Calculated properties

[r²SCAN] low-density amorphous structure of InGaZnO4 at 5.53 grams per cubic centimetre, O atom (neighbours Ga at 1.83 Å (which has 4 O), Zn at 1.93 Å (4 O), Zn at 1.95 Å (4 O); H at 2.14 Å; 2.14 Å from the defect) at interstitial H (charge 0; as H on metal; nearest metals Zn at 1.8 Å, In at 2.4 Å, Zn at 2.5 Å, In at 2.9 Å and Ga at 3.2 Å) (remark: a learned potential made the glass; this form is never the stable one in HSE06): net s spin on the atom (in its PAW sphere) = 0.010 electrons, net p spin on the atom (in its PAW sphere) = 0.167 electrons